Computed values

monoclinic Zn2MgO3 [Cm, #8] by rigid-ion Morse (force field) -> total energy with respect to the Imm2-ordered phase 0.564 meV/atom
orthorhombic SnTiPbBaO6 [Aem2, #39] by revPBE (remark: doubtful: it includes the strain energy of another functional's geometry) -> total energy with respect to the Imm2-ordered phase 1.170 meV/atom
monoclinic Al2GaP3 [Cm, #8] by GGA-PBEsol (remark: doubtful: it includes the strain energy of another functional's geometry) -> total energy with respect to the Imm2-ordered phase -0.263 meV/atom
monoclinic GaIn2N3 [Cm, #8] by GFN1-xTB (tight binding) -> total energy with respect to the Imm2-ordered phase 12.04 meV/atom
monoclinic AlGa2Sb3 [Cc, #9] by PBE0 (remark: doubtful: it includes the strain energy of another functional's geometry) -> total energy with respect to the Imm2-ordered phase -0.015 meV/atom
monoclinic SnGe2C3 [Cc, #9], Cc order by DFT-LDA (remark: doubtful: it includes the strain energy of another functional's geometry) -> total energy with respect to the Imm2-ordered phase -2.274 meV/atom
monoclinic GaIn2As3 [Cc, #9] by GGA-PBE -> total energy with respect to the Imm2-ordered phase -2.128 meV/atom
orthorhombic W2VTiN2 [C222, #21] by MS2 (remark: doubtful: it includes the strain energy of another functional's geometry) -> total energy with respect to the Imm2-ordered phase -4.545 meV/atom
monoclinic AlInSc3N5 [C2/m, #12] by GGA-PBE -> total energy with respect to the Imm2-ordered phase -15.68 meV/atom
SrCaSn2O6 [Pmma], Pmma order with 33% unlike pairs by GGA-PBE (remark: doubtful: it includes the strain energy of another functional's geometry) -> total energy with respect to the Imm2-ordered phase 2.988 meV/atom
monoclinic Cd3SSe2 [Cc, #9] by PBE+D3(BJ) (remark: doubtful: it includes the strain energy of another functional's geometry) -> total energy with respect to the Imm2-ordered phase -0.425 meV/atom
orthorhombic Zn5S3SeTe [C2221, #20] by PBE0 (remark: doubtful: it includes the strain energy of another functional's geometry) -> total energy with respect to the Imm2-ordered phase -1.932 meV/atom
monoclinic GeSc2Se2Te2 [C2, #5], C2 order by GGA-PBE (remark: doubtful: it includes the strain energy of another functional's geometry) -> total energy with respect to the Imm2-ordered phase -2.162 meV/atom
triclinic ordered Ta0.5Nb0.5Sb [P1, #1], Cm order by GGA-PBEsol -> total energy with respect to the Imm2-ordered phase 0.268 meV/atom
orthorhombic SnGeSi4 [C2221, #20] by PBE0 (remark: doubtful: it includes the strain energy of another functional's geometry) -> total energy with respect to the Imm2-ordered phase -8.210 meV/atom
orthorhombic Ru2SrBaO6 [Pmma, #51], Pmma order with 33% unlike pairs by MACE-MPA-0 (machine-learned potential) -> total energy with respect to the Imm2-ordered phase -4.165 meV/atom